The reaction GeH2* → Ge* + H2(g) (elimination from an adsorbed fragment; the group's H leaves with one of its own H atoms) bridging neighbouring atoms of two dimers in one row (Ge and Ge) on otherwise clean Ge(001)-2×1 (2.56 nm² cell) was studied in RPBE//r²SCAN+rVV10 (remark: not checked against measurements; other bonds change too; the surface rearranged as it relaxed), where its reaction energy including product desorption equals 0.18 eV and its E_rxn, adsorbed final state, no desorption equals 0.93 eV. Within transition-state theory on HSE06-D3(BJ)//r²SCAN+rVV10, the reaction O-H* + MoO2Cl2 → O-MoO2Cl* + HCl on Mo native oxide, modeled as a-MoO3 with 4.1 OH/nm² (1.46 nm² cell, gas at 10 Pa) (remark: r2SCAN+rVV10 missed its lab check on sticking probabilities; an upper limit; from a constrained structure, not a true saddle; one patch of a glass that a learned potential made; with estimated vibrations) is found to have a lg(r_net / s⁻¹) per site, competing pathways excluded, T = 150 °C of -4.5, a lg(r_net / s⁻¹) per site, competing pathways excluded, T = 250 °C of -3.7, a lg(r_net / s⁻¹) per site, competing pathways excluded, T = 350 °C of -3.2 and a lg(r_net / s⁻¹) per site, competing pathways excluded, T = 450 °C of -2.8.